Formula, Case, Method, Remark, Result
gaseous SiMe(NH2)3, -, PBE0-D3(BJ), -, interatomic distance between the central silicon atom and the carbon atom of the ligand 1.867 Å; interatomic distance between the central silicon atom and the nitrogen atom of the ligand 1.723 Å; intrinsic atomic orbital charge on the central Si 1.48 e; QTAIM atomic charge q(Si) at the central atom 3.10 e
CNH2(ads) on TaSi2(10-12) with Si termination, -, RPBE//rev-vdW-DF2, the same calculation in rev-vdW-DF2 missed its lab check; the surface itself rearranges, "energy of formation from CH4(g), NH3(g) and H2(g) 1.98 eV"
gaseous NbCl3⁻, "quartet, anion of: niobium trichloride", r2SCAN-D4//ωB97X-D3(BJ), "the doublet is spin-contaminated, so the true gap may differ much", relative electronic energy of the doublet state (quartet = 0) 0.44 eV
amorphous In-Ga-Zn oxide (In:Ga:Zn = 1:2:1), "In atom (bonded to 5 O; 3.88 Å from the defect) at an O vacancy holding one H (charge +1; as H on metal; the missing O was bonded to 1 In, 1 Ga and 1 Zn; nearest metals Ga at 1.7 Å, Zn at 1.9 Å, In at 2.9 Å, Zn at 3.5 Å and Ga at 3.5 Å)", LAK on r2SCAN geometries, "such values missed their lab check, which had only other elements; a learned potential made the glass; includes a lasting rearrangement of the glass", ¹¹⁵In quadrupole coupling C_Q (eQV_zz/h) 224 MHz